DFT results

Formula	Symmetry	System	Functional	Remark	Result
Pt2Ni2GeSi	Cm	-	GGA-PBEsol	-	density of states within about 0.4 eV of the Fermi level 0.339 states/eV per atom
Hf6TaB7	C2/m	on the lattice of Hf6TaC7	GGA-PBE	-	density of states within about 0.4 eV of the Fermi level 0.434 states/eV per atom
Co<sub>3</sub>Ni<sub>2</sub>Si<sub>10</sub> (cobalt nickel silicide)	I4/mmm, No. 139	ε<sub>biax</sub> = -2.4% in the (110) plane, all other strains zero	r²SCAN	-	density of states within about 0.4 eV of the Fermi level 0.189 states/eV per atom
intermetallic WTaRh<sub>3</sub>Al<sub>7</sub>	P312, No. 149	-	LDA	doubtful	density of states within about 0.4 eV of the Fermi level 0.660 states/eV per atom
ordered Ta<sub>1.5</sub>Nb<sub>1.5</sub>C<sub>2</sub>N	Pm, No. 6	[001] axis strained uniaxially by +4.5%	GGA-PBEsol	-	density of states within about 0.4 eV of the Fermi level 0.478 states/eV per atom
Li<sub>2</sub>Mn<sub>2</sub>CoO<sub>8</sub> (lithium manganese cobalt oxide)	C2/m, No. 12	(001) biaxial strain, ε = +1%	GGA-PBEsol	doubtful	density of states within about 0.4 eV of the Fermi level 0.373 states/eV per atom; spin polarisation near the Fermi level 71.49 %; largest spin moment on one atom 2.269 μB; energy relative to the unstrained cell 1.360 meV/atom; mean in-plane stress, positive in tension 2.470 GPa
intermetallic CuCo<sub>3</sub>	P-6m2, No. 187	pressure: 20 GPa	GGA-PBEsol	-	density of states within about 0.4 eV of the Fermi level 0.984 states/eV per atom; largest spin moment on one atom 1.469 μB
intermetallic IrNi<sub>2</sub>Cu	Pmmm, No. 47	-	GGA-PBE	-	density of states within about 0.4 eV of the Fermi level 1.355 states/eV per atom; spin polarisation near the Fermi level -6.06 %; largest spin moment on one atom 0.173 μB